Simulation summary

| crystal | symmetry | case | theory | remark | result |
|---|---|---|---|---|---|
| Sn₂MgO₅ | Cmcm | - | rigid-ion Morse (force field) | - | volume 13.0 Å³/atom |
| YNi2P2C | I4/mmm | - | GGA-PBE | - | formation energy -0.61 eV/atom |
| Sr3HfTi2O9 | P4/mmm | - | GGA-PBEsol | - | lowest optical phonon at the zone centre (negative if imaginary) -171.8 cm⁻¹ |
| ordered MoSe₀.₅Te₁.₅ | - | sheet, uniaxially strained in-plane by +0.5%, normal to a shortest lattice vector | Stillinger-Weber (force field) | - | energy relative to the unstrained cell 0.232 meV/atom; uniaxial stress, positive in tension 0.421 N/m |
| Ru₃Ta | Pm3̄m | - | GGA-PBE | - | bulk modulus 279 GPa |
| CrNb₂N₃ | Immm | - | SevenNet-l3i5 (machine-learned potential) | - | formation energy -0.67 eV/atom |
| WMoS4 | - | sheet, +1% biaxial strain in its plane | GFN1-xTB (tight binding) | without LO-TO splitting | highest zone-center phonon 427 cm-1 |
| ordered Sc₀.₅In₀.₅N | P3m1 | - | GGA-PBEsol | doubtful | hole mass (harmonic mean over directions) 0.583 m_e |
| Sn₂Ca₃O₇ | Cmcm | - | mBJ | - | electron effective mass 0.58 m_e |
| Sb₂Te₃ (diantimony tritelluride) | R3̄m | +0.75% strain applied along the [112̄0] axis | PET-OMAD-S+D3(BJ) (machine-learned potential) | - | energy relative to the unstrained cell 0.164 meV/atom; uniaxial stress, positive in tension 0.235 GPa |
| AlGaIn₆N₈ | Pm | - | PET-OMAD-S (machine-learned potential) | - | shear modulus (Hill average) 56.19 GPa; Young's modulus (Hill average) 148.8 GPa |
| alpha-MnS | Fm-3m | +1.2% biaxial strain in the (001) plane | revPBE | not the ground state | magnetic moment 2.31 μB/atom |